Computed values

With r²SCAN, we obtain for NiY<sub>6</sub>S<sub>5</sub> (space group C2/m) an average net Bader charge per Y atom of 1.73 e, an average net Bader charge per Ni atom of -2.31 e and an average net Bader charge per S atom of -1.61 e.

With r²SCAN, we obtain for Dy2OS2 (space group Pnma) an average net Bader charge per Dy atom of 2.05 e, an average net Bader charge per O atom of -1.39 e and an average net Bader charge per S atom of -1.36 e.

Calculations on Mn2AgAu9 (space group P4/mmm) with r²SCAN yield an average net Bader charge per Mn atom of 1.09 e, an average net Bader charge per Ag atom of 0.27 e and an average net Bader charge per Au atom of -0.27 e.

With r2SCAN+rVV10, we obtain for C<sub>12</sub>H<sub>14</sub>O<sub>4</sub>S (space group P2<sub>1</sub>) an average net Bader charge per C atom of 0.18 e, an average net Bader charge per H atom of 0.10 e, an average net Bader charge per O atom of -1.22 e and an average net Bader charge per S atom of 1.32 e.

Calculations on PtAgNaBr<sub>6</sub> (space group P-31c) with r2SCAN+rVV10 yield an average net Bader charge per Na atom of 0.86 e, an average net Bader charge per Ag atom of 0.59 e, an average net Bader charge per Pt atom of 0.66 e and an average net Bader charge per Br atom of -0.35 e.

Calculations on Ba5SrS6 (space group C2/m) with r2SCAN+rVV10 yield an average net Bader charge per Ba atom of 1.46 e, an average net Bader charge per Sr atom of 1.54 e and an average net Bader charge per S atom of -1.47 e.

Calculations on Bi$_{2}$AlTe$_{2}$BrCl$_{4}$ (space group C2/c, No. 15) with r2SCAN+rVV10 yield an average net Bader charge per Bi atom of 0.99 e, an average net Bader charge per Al atom of 2.46 e, an average net Bader charge per Te atom of -0.28 e, an average net Bader charge per Br atom of -0.62 e and an average net Bader charge per Cl atom of -0.82 e.

Calculations on Hg<sub>2</sub>Br<sub>3</sub>F (space group C2/m) with r2SCAN+rVV10 yield an average net Bader charge per Hg atom of 0.86 e, an average net Bader charge per Br atom of -0.34 e and an average net Bader charge per F atom of -0.69 e.